Computed values

hydroxylated wurtzite ZnO(0001) (5.6 bridging OH/nm²), surface Zn atom (bonded to 3 O; 1.5 Å below the adsorbate-free surface's top heavy atom) beside intact adsorbed Si2H6, coverage 0.92 per nm² by HSE06 ΔSCF on r²SCAN+rVV10 geometries (remark: its lab check passed, but had no case like this; the slab has an unscreened polarization field; the slab's own field lowers the top's lines by roughly 0.2 eV against the substrate's; its calibration, in a metal, may not carry over; at best metastable, as a reacted form is lower; a bond of the surface opens) → EB(Zn 2p3/2) (adsorbate-free surface E_vac = 0, calibrated to one experimental line) 1024.59 eV